compound  system  theory  remark  result
β-Si₃N₄(0001) slab carrying 6.0 OH and 6.0 NH surface groups per nm²  reaction O-H* + MoCp2H2 → O-MoH(C5H5)2* + H2 (MoCp2H2 = bis(cyclopentadienyl)dihydridomolybdenum), 1.50 nm² cell, gas at 10 Pa  transition-state theory on ωB97M-V//r²SCAN+rVV10  r2SCAN+rVV10 missed its lab check on sticking probabilities; the slab has a lower form; with estimated vibrations  log10 of the net rate per site in s⁻¹ at 150 °C, ignoring competing reactions -11.4; log10 of the net rate per site in s⁻¹ at 250 °C, ignoring competing reactions -9.3; log10 of the net rate per site in s⁻¹ at 350 °C, ignoring competing reactions -7.8; log10 of the net rate per site in s⁻¹ at 450 °C, ignoring competing reactions -6.7
free-standing (100) slab of polar orthorhombic (Pca21) Hf₀.₅Zr₀.₅O₂ with 6 cation layers  polar axis c, Hf and Zr in alternate planes, with 1 HF taken up on each face per 26 Å² cell  r²SCAN+rVV10  not checked against measurements  Δd_1,2/d_bulk (cation layers counted from the positive-polarization face) 0.4 %; Δd_2,3/d_bulk (cation layers counted from the positive-polarization face) 0.3 %; Δd_3,4/d_bulk (cation layers counted from the positive-polarization face) 0.3 %; Δd_4,5/d_bulk (cation layers counted from the positive-polarization face) 0.3 %; Δd_5,6/d_bulk (cation layers counted from the positive-polarization face) 0.3 %
amorphous indium zinc oxide with an atomic In:Zn ratio of 1:5  O atom (bonded to 4 Zn; to 5 Zn without the defect; 2.49 Å from the defect) at an O vacancy (charge +2; the missing O was bonded to 4 Zn; nearest metals Zn at 2.1 Å, Zn at 2.5 Å, Zn at 2.6 Å, Zn at 2.7 Å and Zn at 3.7 Å)  r2SCAN  such values missed their lab check; a learned potential made the glass; includes a lasting rearrangement of the glass  C_Q (e²qQ/h) of ¹⁷O 5.89 MHz; ηQ 0.32
gaseous GaCl2(OSiMe3)  name: dichloro(trimethylsiloxo)gallium  ωB97M-V//ωB97X-D3(BJ)  -  Ga(4s) character of the attached electron's orbital at the anion's equilibrium geometry 35 %; Ga(4p) character of the attached electron's orbital at the anion's equilibrium geometry 27 %; Cl(3p) character of the attached electron's orbital at the anion's equilibrium geometry 24 %; O(2p) character of the attached electron's orbital at the anion's equilibrium geometry 4 %; excess-electron orbital weight outside the occupied free-atom shells (relaxed anion) 6 %; r_rms (added-electron orbital, anion at its optimized geometry) 2.0 angstrom
monoclinic HfO₂  interstitial Au (Auᵢ), net spin 1 μB at charge +2 and 0 μB at charge +1  r²SCAN + one-dimensional multiphonon theory with HSE06 coupling  one charge is never the lowest (negative U); one vibration describes it poorly; the host also self-traps holes; such values missed their lab check badly, and real capture can be far faster  direct MPE hole capture cross section at 300 K (initial charge +1) 9.4e-18 cm²
reactant complex for the gas-phase reaction of Si(OCH₃)₃(CH₂CH₂CH₃) with Si(OH)(CH₃)(OSiH₃)₂ to give Si(CH₃)(OSiH₃)₂(OSi(OCH₃)₂(CH₂CH₂CH₃)) and CH₃OH  singlet; second reactant: a molecular model of a silanol beside a methyl; surface modeled: a low-k organosilicate  ωB97M-V//ωB97X-D3(BJ)  not checked against measurements  enthalpy relative to the separated reactants at 298 K -49.5 kJ mol⁻¹
reactant complex of the gas-phase oxidative addition RhCp + CH3CH2I → Rh(C2H5)CpI  triplet  ωB97M-V//ωB97X-D3(BJ)  not checked against measurements  enthalpy relative to the separated reactants at 298 K -87.2 kJ mol⁻¹
dissociative electron capture by gaseous SiH(CF₃) to form the SiH⁻ anion and neutral CF₃  -  CCSD(T)//ωB97X-D3(BJ)  not checked against measurements  thermodynamic threshold energy at 0 K 1.80 eV